Calculated properties

- ordered CuGa$_{0.5}$Al$_{0.5}$S$_{2}$ [Fmm2]: PBEsol onset of strong absorption (10 per μm) 2.486 eV, reflectance at 589 nm 26.89 %, refractive index at 589 nm 3.111, extinction coefficient at 589 nm 0.348, refractive index at 193 nm 2.382, extinction coefficient at 193 nm 1.948
- In2SbSe [P4/mmm], (110) surface, 5.9 Å film: PBEsol surface energy 0.3 J/m²
- MgY$_{3}$Ni$_{8}$ [Cm], neutral v$_\text{Ni}$ (site 2 of 4), cell size N$_{atoms}$ = 36: PBEsol (remark: doubtful: it relaxed to a cell whose proportions differ from the given one's by over 8%) density of states within about 0.4 eV of the Fermi level 0.787 states/eV per atom
- BaAgGaGe2 [I-4m2], (100) surface, 6.9 Å film: PBEsol surface energy 0.7 J/m²
- BaGa$_{4}$O$_{7}$ [Pmn2$_{1}$], Ge$_\text{Ga}$ (site 2 of 2), 1 of 16 replaced: r²SCAN substitution energy 2.5 eV
- Ir$_{2}$CuAl$_{4}$ [R-3m]: HSE06 density of states within about 0.4 eV of the Fermi level 0.212 states/eV per atom
- Zr2PbC [P63/mmc], neutral Zr-on-Pb antisite, 32-atom cell: r²SCAN mean outward shift of the defect site's first shell of neighbours -0.001 Å, largest shift of a host atom 0.035 Å
- Ba5Sr4Mg [P4/mmm], (101) surface, 17.2 Å film: r²SCAN surface energy 0.4 J/m²